Relaxed structures from a DFT study of the In vacancy at the In core of the perfect 60° dislocation in InP (F-43m)

They can include metastable forms and reference structures, such as a clean host or a free molecule. Learned potentials proposed many of the starting structures, and made any amorphous part.

The defect in the dipole's cell (In287P288, charge -1), relaxed in r2SCAN:
575
Lattice="19.6787 -20.5315 -0.9592 23.5939 20.5315 0.4259 0 0 16.707" pbc="T T T"
P 25.943 -0.384 -0.245
In 28.303 0.596 -0.226
In 19.063 -2.969 -0.061
P 16.72 -3.876 0.038
P 23.983 -3.803 -0.046
In 26.4 -2.929 -0.029
P 21.733 -7.235 0.125
P 29.095 -7.173 0.147
In 24.141 -6.371 0.099
P 31.579 -3.557 0.109
P 21.491 -17.529 0.197
In 23.953 -16.653 0.194
P 24.128 -14.085 0.217
In 26.576 -13.249 0.229
P 26.643 -10.66 0.194
In 21.78 -9.8 0.197
In 29.077 -9.789 0.226
In 16.908 -6.417 0.202
In 31.521 -6.209 0.205
P 11.417 -0.626 0.233
In 16.734 -16.684 0.262
P 16.928 -14.128 0.32
In 19.325 -13.239 0.25
P 19.38 -10.679 0.252
In 14.609 -9.855 0.383
P 14.553 -7.322 0.397
In 12.063 -3.08 0.446
In 34.186 -2.89 0.381
P 12.232 -10.727 0.513
In 9.828 -6.616 0.629
P 42.13 -0.466 0.555
P 34.878 -0.394 0.613
In 37.378 0.441 0.595
In 32.967 4.023 0.722
P 7.412 -7.329 0.755
P 9.804 -4.127 0.791
P 37.915 2.961 0.762
In 5.354 -2.931 0.918
P 33.42 6.529 0.947
In 35.82 7.28 0.854
P 6.029 -0.441 1.126
In 1.304 0.468 1.087
In 31.019 10.685 1.095
In 8.566 0.387 1.155
P 9.206 2.903 1.19
In 28.717 7.302 1.175
P 28.636 9.838 1.218
In 11.794 3.611 1.285
P 11.772 6.26 1.263
P 26.341 6.422 1.334
In 14.19 7.213 1.333
P 14.209 9.83 1.267
P 21.491 9.815 1.35
In 16.648 10.673 1.33
In 23.892 10.692 1.316
P 16.729 13.255 1.319
P 23.953 13.25 1.339
In 26.35 14.147 1.292
In 26.535 3.878 1.43
P 19.125 6.392 1.401
In 21.532 7.252 1.393
In 19.175 14.093 1.357
P 19.402 16.654 1.409
P 26.543 16.7 1.381
In 21.857 17.545 1.42
P 14.93 -0.551 1.476
P 16.873 2.96 1.462
P 24.173 2.975 1.516
In 19.286 3.827 1.502
In 17.274 0.407 1.646
P 22.181 -0.455 1.738
In 24.545 0.437 1.737
P 20.296 -3.843 2.046
In 22.681 -2.982 2.014
P 29.677 -0.195 1.971
P 27.763 -3.698 2.092
In 15.504 -3.005 2.107
P 25.41 -7.201 2.196
In 20.491 -6.397 2.204
In 27.837 -6.304 2.216
In 30.237 -2.78 2.183
P 17.892 -17.57 2.326
In 20.316 -16.657 2.287
P 20.511 -14.097 2.331
In 22.93 -13.22 2.303
P 30.278 -10.716 2.325
P 23 -10.649 2.284
In 18.176 -9.827 2.342
In 25.424 -9.786 2.272
P 18.112 -7.277 2.289
P 32.732 -7.154 2.314
In 15.762 -13.251 2.413
In 35.207 -6.381 2.442
P 15.794 -10.707 2.458
In 13.355 -6.489 2.498
P 13.223 -3.965 2.51
P 35.392 -3.81 2.47
In 37.904 -2.992 2.538
In 11.028 -9.935 2.618
P 38.542 -0.486 2.639
In 40.988 0.429 2.64
In 33.804 0.767 2.62
P 11.009 -7.421 2.696
P 31.213 1.16 2.802
P 34.219 3.262 2.844
In 36.693 3.919 2.785
In 6.286 -6.442 2.861
In 8.774 -3.176 2.908
P 36.963 6.438 2.936
P 6.372 -3.906 2.987
In 32.235 7.311 3.05
P 2.432 -0.425 3.174
In 4.903 0.466 3.212
P 5.463 2.998 3.239
P 29.915 6.284 3.169
P 32.202 9.836 3.156
P 9.521 -0.732 3.275
In 30.016 3.677 3.348
In 7.979 3.8 3.274
P 8.099 6.387 3.281
In 10.566 7.193 3.338
In 27.463 10.706 3.306
In 13.006 10.754 3.34
In 13.562 0.26 3.441
P 13.143 2.845 3.397
P 15.457 6.372 3.439
In 25.133 7.273 3.415
P 17.865 9.811 3.426
P 25.078 9.826 3.395
In 20.287 10.667 3.439
P 20.365 13.232 3.445
P 27.487 13.249 3.364
In 22.782 14.113 3.435
P 27.637 2.91 3.528
In 15.564 3.784 3.517
P 22.75 6.394 3.484
In 17.882 7.235 3.479
P 23.007 16.67 3.502
In 25.428 17.589 3.48
P 20.546 2.972 3.609
In 22.934 3.84 3.587
P 18.56 -0.45 3.777
In 20.938 0.427 3.8
In 28.007 0.378 3.844
P 25.683 -0.523 3.868
P 23.934 -3.865 4.126
In 19.061 -2.97 4.114
In 26.349 -3.014 4.147
P 16.718 -3.875 4.214
P 21.709 -7.263 4.299
P 29.099 -7.168 4.322
In 24.116 -6.419 4.272
P 31.611 -3.552 4.31
P 21.486 -17.532 4.367
In 16.687 -16.688 4.387
In 23.949 -16.654 4.367
P 24.126 -14.085 4.39
In 19.314 -13.25 4.421
In 26.575 -13.249 4.402
P 19.367 -10.692 4.425
P 26.642 -10.66 4.368
In 21.767 -9.823 4.37
In 29.078 -9.786 4.396
In 16.91 -6.415 4.376
In 31.528 -6.205 4.382
P 11.417 -0.634 4.408
P 16.916 -14.136 4.487
In 34.226 -2.831 4.538
In 14.619 -9.844 4.558
P 14.554 -7.314 4.574
In 12.062 -3.088 4.619
P 12.241 -10.699 4.696
P 42.107 -0.461 4.732
P 34.913 -0.335 4.66
In 37.383 0.441 4.698
In 9.824 -6.627 4.802
P 37.855 2.975 4.841
P 7.41 -7.35 4.925
P 9.803 -4.136 4.964
In 35.84 7.317 5.047
In 5.356 -2.932 5.095
In 33.405 4.112 5.134
P 33.423 6.614 5.165
P 6.033 -0.443 5.304
In 8.568 0.388 5.332
In 1.29 0.464 5.263
In 28.727 7.23 5.272
P 28.642 9.785 5.348
In 31.017 10.66 5.259
P 9.21 2.904 5.367
P 11.775 6.26 5.439
P 14.211 9.83 5.444
In 31.346 0.852 5.518
In 11.799 3.612 5.463
P 26.339 6.401 5.491
In 14.194 7.213 5.511
P 21.493 9.81 5.526
In 16.649 10.677 5.509
In 23.893 10.687 5.487
P 23.955 13.246 5.515
P 16.727 13.261 5.496
In 19.174 14.097 5.536
In 26.35 14.146 5.461
P 16.873 2.959 5.639
P 31.055 3.36 5.573
In 26.481 3.861 5.6
P 19.127 6.389 5.578
In 21.534 7.248 5.569
P 19.395 16.66 5.588
P 26.545 16.698 5.555
In 21.852 17.547 5.596
P 14.931 -0.548 5.652
P 24.129 2.952 5.697
In 19.285 3.823 5.678
In 17.275 0.406 5.823
P 22.166 -0.466 5.932
In 24.533 0.418 5.949
P 29.253 -0.43 5.972
P 20.287 -3.851 6.223
In 22.671 -2.993 6.19
P 27.684 -3.811 6.268
In 15.506 -3.001 6.284
In 30.12 -2.859 6.314
In 20.294 -16.665 6.447
P 25.373 -7.25 6.374
In 20.488 -6.403 6.381
In 27.796 -6.381 6.398
P 17.86 -17.563 6.465
P 20.499 -14.106 6.502
In 22.919 -13.237 6.478
P 22.982 -10.67 6.46
P 30.277 -10.715 6.498
In 18.18 -9.827 6.519
In 25.406 -9.821 6.451
P 18.109 -7.278 6.465
P 32.735 -7.153 6.49
In 15.777 -13.246 6.591
P 15.798 -10.703 6.634
In 35.204 -6.359 6.613
P 35.383 -3.778 6.645
In 13.364 -6.475 6.676
P 13.225 -3.954 6.689
In 37.897 -2.975 6.714
In 11.048 -9.904 6.804
P 38.49 -0.457 6.799
In 40.953 0.435 6.815
In 33.796 0.626 6.796
P 11.018 -7.395 6.877
In 6.29 -6.449 7.031
In 36.883 3.894 7.007
In 8.779 -3.177 7.082
P 34.512 3.086 7.138
P 36.988 6.429 7.111
P 6.376 -3.91 7.161
P 2.431 -0.426 7.345
In 32.247 7.385 7.284
P 32.218 9.899 7.346
P 9.527 -0.731 7.45
In 4.902 0.467 7.384
P 5.46 3 7.413
In 7.978 3.801 7.448
In 27.47 10.688 7.446
P 8.098 6.388 7.455
P 29.839 6.628 7.468
In 10.566 7.194 7.512
In 13.007 10.754 7.516
P 27.491 13.237 7.524
In 13.568 0.264 7.62
P 13.151 2.849 7.577
In 29.846 4.134 7.604
P 15.462 6.373 7.618
In 25.142 7.267 7.587
P 17.87 9.81 7.602
P 25.082 9.819 7.565
In 20.292 10.664 7.616
P 20.367 13.231 7.621
In 22.785 14.111 7.61
P 27.613 3.022 7.74
In 15.575 3.785 7.7
P 22.756 6.392 7.659
In 17.889 7.233 7.659
P 23.007 16.669 7.676
In 25.428 17.587 7.654
P 20.535 2.967 7.792
In 22.918 3.838 7.773
P 18.55 -0.455 7.958
In 20.924 0.422 7.986
In 28.106 0.523 8.016
P 25.778 -0.456 8.068
P 23.94 -3.845 8.304
In 19.059 -2.974 8.292
In 26.35 -2.978 8.315
In 24.119 -6.406 8.449
P 16.716 -3.877 8.391
P 21.473 -17.53 8.533
In 23.94 -16.659 8.539
P 26.638 -10.672 8.547
In 21.772 -9.816 8.548
P 21.713 -7.255 8.477
P 29.091 -7.192 8.5
P 31.568 -3.566 8.456
In 16.772 -16.684 8.589
P 24.122 -14.091 8.566
In 26.572 -13.259 8.58
In 19.327 -13.243 8.599
P 19.373 -10.685 8.603
In 29.075 -9.802 8.576
In 16.909 -6.417 8.554
In 31.515 -6.215 8.552
P 11.42 -0.623 8.588
P 16.933 -14.129 8.668
In 14.62 -9.848 8.735
In 34.19 -2.863 8.731
P 14.554 -7.316 8.751
In 12.067 -3.076 8.8
P 12.244 -10.713 8.872
P 42.108 -0.456 8.891
P 34.873 -0.361 8.896
In 37.369 0.443 8.896
In 9.831 -6.608 8.984
P 7.416 -7.318 9.109
P 9.808 -4.12 9.146
P 37.969 2.953 9.078
In 33.451 4.05 9.246
In 35.85 7.299 9.217
In 5.356 -2.93 9.264
P 33.439 6.561 9.339
In 1.29 0.466 9.432
P 6.029 -0.44 9.477
In 8.567 0.388 9.505
P 9.206 2.905 9.542
In 31.022 10.696 9.452
P 31.092 3.231 9.578
In 11.797 3.613 9.637
P 11.774 6.262 9.614
In 28.639 7.416 9.559
P 14.211 9.831 9.619
P 28.612 9.928 9.572
In 26.356 14.137 9.628
P 26.313 6.43 9.696
In 14.193 7.215 9.686
P 21.501 9.809 9.704
In 16.649 10.682 9.679
In 23.903 10.684 9.665
P 23.958 13.244 9.69
P 16.727 13.267 9.663
In 19.175 14.103 9.707
P 26.547 16.692 9.726
P 14.939 -0.542 9.834
P 16.889 2.964 9.826
In 26.437 3.886 9.824
P 19.137 6.391 9.759
In 21.547 7.245 9.751
P 19.397 16.667 9.757
In 21.854 17.55 9.768
P 24.105 2.958 9.895
In 19.307 3.826 9.876
In 17.285 0.411 10.01
P 22.17 -0.462 10.111
P 29.313 -0.415 10.145
In 24.535 0.425 10.117
P 20.289 -3.847 10.401
P 27.685 -3.8 10.438
In 22.672 -2.988 10.369
P 25.375 -7.242 10.55
In 15.511 -2.997 10.463
In 30.127 -2.887 10.49
In 31.393 0.89 10.453
In 20.324 -16.661 10.638
P 22.986 -10.665 10.639
In 25.409 -9.816 10.627
P 18.112 -7.272 10.643
In 20.49 -6.398 10.559
In 27.798 -6.376 10.57
P 17.902 -17.567 10.674
P 20.509 -14.101 10.683
In 22.927 -13.232 10.657
P 30.276 -10.722 10.678
In 18.187 -9.82 10.697
P 32.73 -7.158 10.663
In 15.795 -13.234 10.77
P 15.807 -10.694 10.812
In 35.204 -6.38 10.788
P 35.39 -3.804 10.816
In 13.369 -6.473 10.855
P 13.23 -3.951 10.867
In 37.903 -2.983 10.891
In 11.054 -9.904 10.977
P 38.525 -0.47 10.968
In 40.98 0.435 10.984
P 11.022 -7.395 11.052
In 34.051 0.672 11.117
In 6.288 -6.424 11.211
In 36.942 3.92 11.191
P 6.374 -3.891 11.339
In 8.777 -3.165 11.261
P 34.56 3.155 11.318
P 37.006 6.448 11.293
P 2.421 -0.425 11.521
In 32.269 7.371 11.452
P 32.226 9.89 11.516
P 9.525 -0.722 11.629
In 4.896 0.465 11.561
P 5.452 2.998 11.588
In 7.972 3.798 11.624
P 8.096 6.384 11.634
P 29.862 6.608 11.613
In 29.92 4.106 11.654
In 10.564 7.189 11.69
In 27.446 10.748 11.682
In 13.005 10.751 11.691
P 27.483 13.283 11.723
In 13.566 0.267 11.794
P 13.146 2.851 11.751
P 15.46 6.377 11.792
In 17.887 7.24 11.832
In 25.134 7.278 11.797
P 17.868 9.818 11.775
P 25.077 9.831 11.759
In 20.292 10.672 11.788
P 20.367 13.239 11.794
In 22.787 14.116 11.784
In 25.431 17.585 11.827
P 27.668 3.02 11.903
In 15.568 3.789 11.873
P 22.756 6.394 11.855
P 23.006 16.675 11.851
P 20.578 2.98 11.996
In 22.976 3.842 12.01
P 18.578 -0.441 12.143
P 25.766 -0.469 12.243
In 20.96 0.434 12.18
In 28.08 0.503 12.202
P 23.944 -3.842 12.482
In 19.069 -2.963 12.473
In 26.359 -2.985 12.496
In 24.121 -6.401 12.627
P 16.726 -3.869 12.571
P 31.583 -3.564 12.635
P 21.483 -17.532 12.726
In 23.947 -16.657 12.723
P 24.124 -14.088 12.747
P 26.639 -10.667 12.724
In 21.774 -9.812 12.726
P 21.715 -7.251 12.655
P 29.093 -7.185 12.676
In 16.916 -6.41 12.733
In 31.521 -6.218 12.73
In 16.778 -16.68 12.781
P 16.941 -14.125 12.848
In 26.573 -13.255 12.758
In 19.334 -13.239 12.779
P 19.376 -10.681 12.782
In 29.076 -9.798 12.753
P 11.421 -0.622 12.762
In 14.626 -9.844 12.913
P 14.561 -7.311 12.929
In 34.216 -2.9 12.908
P 12.249 -10.709 13.047
In 12.067 -3.075 12.976
P 42.095 -0.452 13.085
P 35.047 -0.44 13.131
In 37.489 0.438 13.095
In 9.832 -6.607 13.158
P 7.415 -7.311 13.279
P 9.808 -4.119 13.32
P 37.975 2.963 13.281
In 5.354 -2.926 13.45
In 33.449 4.042 13.433
In 35.842 7.303 13.394
P 33.436 6.564 13.525
In 1.284 0.465 13.615
In 31.021 10.705 13.613
P 6.028 -0.438 13.655
In 8.563 0.39 13.685
P 9.204 2.906 13.719
P 31.075 3.257 13.711
In 28.688 7.362 13.738
P 28.63 9.889 13.748
In 11.794 3.613 13.814
P 11.773 6.261 13.793
P 14.21 9.832 13.796
In 23.892 10.696 13.85
P 16.726 13.264 13.845
In 26.348 14.157 13.828
P 19.127 6.395 13.933
P 26.346 6.425 13.881
In 14.191 7.215 13.863
In 21.533 7.256 13.93
P 21.492 9.818 13.881
In 16.649 10.68 13.857
P 23.954 13.254 13.87
In 19.174 14.102 13.885
P 19.396 16.667 13.939
P 26.543 16.707 13.912
In 21.854 17.553 13.948
P 14.933 -0.543 14.006
P 16.875 2.964 13.996
In 19.287 3.83 14.041
P 24.263 2.996 14.113
In 26.652 3.892 14.077
In 17.276 0.412 14.178
P 22.24 -0.428 14.306
P 29.324 -0.41 14.328
In 24.624 0.456 14.337
In 31.447 0.862 14.376
In 22.694 -2.964 14.55
P 20.309 -3.829 14.581
P 27.695 -3.793 14.618
In 15.511 -2.995 14.639
P 25.379 -7.234 14.728
In 20.501 -6.384 14.738
In 27.802 -6.367 14.746
In 30.137 -2.876 14.666
In 20.316 -16.661 14.824
In 22.926 -13.229 14.836
P 22.988 -10.661 14.817
In 25.41 -9.809 14.805
P 18.121 -7.265 14.822
P 32.732 -7.154 14.845
P 17.89 -17.565 14.873
P 20.508 -14.101 14.864
In 15.791 -13.235 14.945
P 30.276 -10.715 14.857
In 18.188 -9.815 14.876
P 15.807 -10.694 14.991
In 13.371 -6.468 15.03
In 35.207 -6.384 14.975
P 13.23 -3.947 15.043
P 35.392 -3.808 15.014
In 37.904 -2.986 15.076
In 11.063 -9.891 15.15
P 11.026 -7.385 15.228
P 38.52 -0.473 15.215
In 40.978 0.434 15.196
In 34.035 0.672 15.21
In 6.288 -6.439 15.392
In 8.776 -3.172 15.438
In 36.888 3.92 15.381
P 6.373 -3.902 15.518
P 34.508 3.148 15.528
P 37.003 6.447 15.464
In 32.257 7.438 15.623
P 2.429 -0.422 15.698
In 4.901 0.468 15.74
P 32.23 9.94 15.685
P 9.523 -0.728 15.804
P 5.461 3 15.77
In 7.977 3.801 15.804
P 8.098 6.388 15.812
P 29.906 6.538 15.778
P 13.142 2.847 15.927
In 10.565 7.194 15.868
P 25.077 9.832 15.931
In 27.462 10.714 15.857
In 13.006 10.753 15.87
P 27.486 13.258 15.901
In 13.563 0.263 15.971
In 15.563 3.787 16.048
P 15.456 6.375 15.969
P 22.753 6.401 16.019
In 17.881 7.237 16.009
In 25.138 7.281 15.962
P 17.865 9.813 15.954
In 20.286 10.67 15.968
P 20.365 13.235 15.972
In 22.782 14.116 15.965
P 23.006 16.674 16.028
In 25.427 17.592 16.012
P 20.554 2.977 16.144
In 22.943 3.847 16.132
In 30.409 4.052 16.111
P 27.996 3.116 16.182
P 18.558 -0.449 16.307
In 20.932 0.432 16.331
